DFT results

rhombohedral Al2WTi4C3 (R3m) by DFT (LDA) → electronic density of states near the Fermi level (within about 0.4 eV) 0.354 states/eV per atom
monoclinic Ta5Zr3C8 (C2/m) by r2SCAN+SOC → electronic density of states near the Fermi level (within about 0.4 eV) 0.262 states/eV per atom